Calculated properties

Formula & Space group & System & Functional & Remark & Minimum incident H ion energy to transfer the threshold displacement energy (any surviving defect) [eV] & Minimum incident He ion energy to transfer the threshold displacement energy (any surviving defect) [eV] & Minimum incident B ion energy to transfer the threshold displacement energy (any surviving defect) [eV] & Minimum incident F ion energy to transfer the threshold displacement energy (any surviving defect) [eV] & Minimum incident Ar ion energy to transfer the threshold displacement energy (any surviving defect) [eV] & Minimum incident As ion energy to transfer the threshold displacement energy (any surviving defect) [eV] \\
\hline
GaP & #216 & PKA on the P sublattice, bonded to 4 Ga, 144-atom cell at 0 K, kicked about 3° off [110], 33° from pointing at a bonded neighbour, on a line that passes 0.2 Å from the P atom 3.9 Å ahead & r²SCAN molecular dynamics & not checked against measurements; from the kinematics of one head-on collision with a free atom & 123 & 37.0 & 19.6 & 15.9 & 15.2 & 18.1 \\